compound; symmetry; functional; remark; ΔH_f [eV/atom]; measured
rhombohedral BaSr2CaSn2Ti2O12; No. 160; r2SCAN+rVV10; doubtful: it includes the strain energy of another functional's geometry; -3.03; -
La2BiTe; Cmme; r2SCAN+SOC; -; -1.58; -
Rb2FeF5; P4/mmm; DFT-PBEsol; -; -2.56; -
orthorhombic Ag2InBi3; No. 38; SOGGA; doubtful: it includes the strain energy of another functional's geometry; 0.09; -
orthorhombic LaCoIrAsP; No. 21; PET-OMat-S (machine-learned potential); -; -0.83; -
rhombohedral Ni2CuAl4; No. 166; MACE-MPA-0 (machine-learned potential); -; -0.28; -
rhombohedral Mn7Co; No. 166; DFT-r2SCAN; doubtful; 0.15; -
orthorhombic AgSbTe2 (silver antimony ditelluride); No. 38; DFT (LDA); -; 0.02; AgSbTe2 (Fm-3m): formation enthalpy -44.5 kJ/mol, or -0.115 eV/atom (298 K, EMF)
orthorhombic NaCuIn2Se4; No. 40; DFT-r2SCAN; -; -0.70; -
trigonal Cu2UF6; No. 150; SevenNet-0 (machine-learned potential); -; -2.33; -
trigonal V10Si6C; No. 162; PET-MAD-S 1.6 (machine-learned potential); -; -0.67; -
Zn3Mg3Se5Te; C2/m; PET-MAD-S 1.6 (machine-learned potential); -; -0.92; -
InGa3Te2Se2; Cm; PET-OMat-S+D3(BJ) (machine-learned potential); -; -0.37; -
Zn2PbSe4; I-4; DFT-r2SCAN; -; -0.53; -
trigonal Sn3SeTe2; No. 164; DFT-r2SCAN; -; -0.31; -
monoclinic FeV2TeSe5; No. 8; rVV10; -; -0.37; -
orthorhombic GdCoSn2; No. 65; DFT-PBEsol; -; -0.50; -
tetragonal VWGe; No. 129; RPA@r2SCAN; -; -0.02; -
orthorhombic W3VSi8; No. 65; DFT-r2SCAN; -; -0.33; -
NbGeC2; P3m1; WC; doubtful: it includes the strain energy of another functional's geometry; 0.30; -
rhombohedral SnGe4Se2Te3; No. 160; DFT-PBEsol; -; -0.17; -
tetragonal W5Sb4; No. 87; PET-OMAD-S (machine-learned potential); -; 0.32; -
tetragonal AgAlZrTe4; No. 82; DFT-PBEsol; -; -0.34; -
tetragonal Ta2W3TiC6; No. 99; BLYP; doubtful: it includes the strain energy of another functional's geometry; -0.27; -
hexagonal ScTiPd; No. 189; DFT-PBEsol; -; -0.49; -
monoclinic Sc2GeTe4; No. 12; DFT-r2SCAN; -; -1.01; -
tetragonal Sr2NiO3F; No. 129; DFT-HSE06; -; -2.47; -
monoclinic TaTiNbMo3; No. 10; PET-MAD-S 1.6 (machine-learned potential); -; -0.10; -
rhombohedral Sr2BiSbO6; No. 148; MS2; doubtful: it includes the strain energy of another functional's geometry; -2.22; -
hexagonal WMo2Se6; No. 187; rev-vdW-DF2; -; -0.63; -
monoclinic Cu2VTe3Se; No. 8; HSE06+D3(BJ); doubtful: it includes the strain energy of another functional's geometry; -0.14; -
Ru3Pt; Imm2; RPA@r2SCAN; -; 0.04; -